Simulation summary

Compound; Space group; Case; Method; Density of states N(E) averaged over approximately EF ± 0.4 eV [states/eV per atom]
AlInZr2; I-4m2, No. 119; Ti-on-Zr substitution (Ti_Zr) (site 1 of 2), 1 of 18 replaced; r²SCAN+D3(BJ); 0.573
Sr2Zn2GeSn; P-6m2, No. 187; Si-on-Ge substitution (Si_Ge), 1 of 4 replaced; optB88-vdW; 0.312
Zn4SrSi3; P4/mmm, No. 123; neutral native Zn interstitial (Zn_i), 32 atoms per supercell; HSE06; 0.167
Rb2NbF6; P-3m1; -; r²SCAN+rVV10; 0.852